MgPd₈Al₂ in #71 / r²SCAN / mean atomic volume: 15 Å^3/atom
A15 V₃Al / r²SCAN / interband part of Im ε(ω) at a photon energy of 3 eV: 19 / interband part of Im ε(ω) at a photon energy of 5 eV: 9.2